Calculated properties

DFT-PBE run on InLa3, film, in (111) orientation,, ~9 Å thick, outermost In replaced by Mg finished: work function = 3.00 eV
WC run on PtSSe2TeTi, nanosheet (remark: doubtful) finished: work function = 4.68 eV
DFT-r2SCAN run on CHfN2Ti2 (Imm2), (010) face, 6.5 Å slab finished: work function = 2.91 eV
DFT (LDA) run on SnTe2 (Pa-3), (001) face, 11.2 Å slab (remark: doubtful) finished: work function = 4.37 eV
DFT-PBEsol run on AsGaSn2Y2 (Amm2), (010) face, 6.6 Å slab finished: work function = 3.86 eV
optB86b-vdW run on C2CrTi (R-3m), (11-20) face, 5.9 Å slab (remark: doubtful) finished: work function = 4.50 eV
DFT-PBE run on Si2Zr (Fddd), (110) face, 8.8 Å slab finished: work function = 3.89 eV [measured: Si2Zr (Cmcm): work function 3.9 eV (approximate mid-value of reported values)]
DFT-PBEsol run on AgInTe2 (R-3m), (11-20) face, 6.3 Å slab finished: work function = 4.71 eV
DFT-r2SCAN run on MgSi (P-1), (010) face, 5.8 Å slab finished: work function = 3.16 eV
DFT-PBE run on CdSnTe3 (R3m), (11-20) face, 6.6 Å slab finished: work function = 4.85 eV
r2SCAN+rVV10 run on SnSb2Se2Te2 (R3m), sheet, 2 layers (remark: doubtful) finished: work function = 4.19 eV
rev-vdW-DF2 run on GaSb3Se4Te2 (Cm), nanosheet, 2-layer stack (remark: doubtful) finished: work function = 4.98 eV